{"formula": "BaAgBi", "sg": "#194", "xc": "PBE0", "remark": "doubtful: the k-points may have missed a band edge, or a crossing of bands", "calculated minimum direct energy gap [eV]": 0.493}
{"formula": "Ba4SbAsBr2", "sg": "I-4m2", "case": "on the lattice of Sr4SbAsBr2", "xc": "HSE06", "calculated minimum direct energy gap [eV]": 0.715}